Simulation summary

Mg5Ag6Al (Immm) | MS0 | DOS near EF (about ±0.4 eV): 0.257 states/eV per atom